[LAK] LuSb₂O₄Cl (P4/mmm): enthalpy of formation = -2.30 eV/atom
[r2SCAN+rVV10] FeRh2Ga (P4/mmm): enthalpy of formation = -0.51 eV/atom